[MVS] Au₆NiPd (space group I4/mmm, #139): density of states within about 0.2 eV of the Fermi energy = 0.440 states/eV per atom
[hybrid DFT (HSE06)] PbCu₂BeSe₄ (space group Aem2, #39) (remark: doubtful: it includes the strain energy of another functional's geometry): formation energy from the elements = -0.42 eV/atom
[DFT (LDA)] Al₅NiPtBa (space group Imm2, #44): density of states within about 0.2 eV of the Fermi energy = 0.323 states/eV per atom
[DFT (PBEsol)] GaAlCuY (space group Cmc2₁, #36): B_0 = 94 GPa
[MS-B86bl] TiWSi₂C₄ (space group P3m1, #156), P3m1 configuration, 30% heteroatomic pairs (remark: doubtful: it includes the strain energy of another functional's geometry): ΔE relative to the P3m1 ordered structure (20% unlike pairs) = 38.33 meV/atom
[DFT (PBEsol)] Mo2FePt9 (space group P4/mmm) (remark: doubtful): B_0 = 277 GPa
[MACE-MPA-0 (machine-learned potential)] RuTiBa₂O₆ (space group P4/mmm, #123): cell volume per atom = 13.3 Å3/atom
[DFT (r2SCAN)] copper chromium disulfide (CuCrS₂) (space group P6₃/mmc, #194): CBM effective mass = 0.48 m_0
[SevenNet-0 (machine-learned potential)] Mo2CrRuN4 (space group P3m1): formation energy from the elements = -0.13 eV/atom
[r2SCAN+D3(BJ)] C₈H₅IN₄ (space group P1̄, #2), at p = 3 GPa: cell volume per atom = 10.4 Å3/atom
[DFT (PBEsol)] CrScNa₂Se₄ (space group P2/m, #10), ↑↑↓: mean nearest-neighbor separation = 2.675 angstrom
[hybrid DFT (HSE06)] Ru₄Ir₃ (space group Imm2, #44): computed band gap = 0.00 eV
[r2SCAN+rVV10] GeSb4S7 (space group P-3m1), +1.5% biaxial strain in the (0001) plane: computed band gap = 0.44 eV
[TASK] AtIBr₂ (space group Cmc2₁, #36): hole conductivity effective mass (directional harmonic mean) = 1.890 m_0
[DFT (PBEsol)] NiMn₃Y₂Si₄ (space group P4̄m2, #115) (remark: without LO-TO splitting): highest Γ-point phonon frequency = 431 cm⁻¹
[HSE06+D3] C₇H₆N₄Se₃ (space group P1̄, #2): ρ = 2.354 g/cm3, mean nearest-neighbor separation = 1.320 angstrom, unit-cell parameter a = 8.149 angstrom, unit-cell parameter b = 8.388 angstrom, lattice parameter c = 8.748 angstrom, avg. 1NN shell distance (Se site) = 2.109 angstrom
[r2SCAN+D3(BJ)] C₆H₁₄N₄O₆ (space group P2₁/c, #14), under biaxial strain of +1.5% in the (100) plane (remark: doubtful): CBM effective mass = 7.51 m_0
[hybrid DFT (HSE06)] InB5N4P2 (space group P-6m2): computed band gap = 0.00 eV
[DFT (r2SCAN)] TaHf₅GeC₃ (space group P3m1, #156): formation energy from the elements = -0.63 eV/atom
[PET-OMat-S (machine-learned potential)] PdSrBr₆ (space group R3̄, #148): frequency of the lowest Γ-point optical mode (negative values denote imaginary frequencies) = 44.50 cm⁻¹
[DFT (r2SCAN)] V₂LaO₆ (space group C2/m, #12), under biaxial strain of +3% in the (010) plane: maximum local spin moment = 0.550 Bohr magnetons, strain energy E_s = 5.423 meV/atom, mean in-plane normal stress in the tension-positive convention = 2.198 GPa
[PBEsol+SOC] NaAc2RuSe6 (space group Fm-3m) (remark: not the ground state; doubtful): density of states within about 0.2 eV of the Fermi energy = 0.963 states/eV per atom
[hybrid DFT (HSE06)] Co₂ZrSb (space group P6₃/mmc, #194): density of states within about 0.2 eV of the Fermi energy = 0.451 states/eV per atom
[AM05] HfK₂PoO₆ (space group Fm3̄m, #225): Voigt–Reuss–Hill shear modulus = 97.45 GPa, VRH Young's modulus = 228.9 GPa, single-crystal elastic constant C11 = 307.1 GPa, single-crystal elastic constant C12 = 22.09 GPa, single-crystal elastic constant C44 = 75.24 GPa, Poisson's ratio (Voigt–Reuss–Hill average) = 0.174
[hybrid DFT (HSE06)] In₄KRb₃As₄H₄ (space group R3m, #160): computed band gap = 1.51 eV
[DFT (PBEsol)] Ta₂Sr₃O₈ (space group R3̄m, #166): cell volume per atom = 15.6 Å3/atom
[revTPSS] PtNb₂ (space group I4/mcm, #140): spectral reflectance at 589 nm = 60.02 %, refractive index n (λ = 589 nm) = 3.590, imaginary part of the refractive index at 589 nm = 3.854, refractive index n (λ = 193 nm) = 1.419, imaginary part of the refractive index at 193 nm = 2.115
[r2SCANh] SnAg₂BeTe₄ (space group Ama2, #40): computed minimum direct band gap = 0.660 eV
[DFT (r2SCAN)] YScSe (space group P4/nmm): density of states within about 0.2 eV of the Fermi energy = 0.761 states/eV per atom
[OFR2] TmCsO₂ (space group R3̄m, #166): cell volume per atom = 17.7 Å3/atom
[DFT (r2SCAN)] Ir₂Ti₄Si₃Ge (space group Imma, #74): cell volume per atom = 14.8 Å3/atom
[DFT (LDA)] LiMg₇ (space group P6̄m2, #187): formation energy from the elements = -0.02 eV/atom